Simulation summary

Within rev-vdW-DF2, SiH2CH3 adsorbed on Co/Si-terminated CoSi(100) precovered with 1.9 (EtCp) per nm² (1.56 nm² cell) is found to have a minimum adsorbate–surface Si–Co distance of 2.29 Å, a shortest bond from adsorbate Si to surface Si of 2.68 Å, a minimum adsorbate–surface H–Co distance of 1.58 Å, a d(C–H) in the adsorbate of 1.10 Å, a d(C–Si) in the adsorbate of 1.90 Å and a longest Si-H bond length in the adsorbate of 1.75 Å.